DFT results

Sr3In4Ge2 [C2/m] / PBEsol / volume 27 Å³/atom
hexagonal RhZn2Ga [P63/mmc, #194] / PBEsol / density of states within about 0.2 eV of the Fermi level 0.455 states/eV per atom / shear modulus (Hill average) 44.09 GPa / Young's modulus (Hill average) 119.1 GPa / elastic constant C11 218.0 GPa / elastic constant C12 121.5 GPa / elastic constant C13 88.20 GPa
orthorhombic Sc7AlN8 [Pmmm, #47], oxygen incorporated on the nitrogen sublattice (ON) (site 1 of 4), 1 in 16 / SOGGA / substitution energy -3.0 eV
monoclinic Zr6MoAg(100) surface [C2/m, #12], 9.3 Å film / PBEsol / surface energy 1.7 J/m2